Computed values

According to DFT-PBEsol, Ta6AgAl (Pm-3) (+1.5% biaxial strain in the (001) plane) has an average DOS within approximately ±0.2 eV of the Fermi level of 1.383 states/eV per atom.
According to DFT-PBE, HfSiO4 (I41/amd) has a calculated bandgap of 5.61 eV. In experiments on HfSiO4 (amorphous), the band gap is 6.0 eV.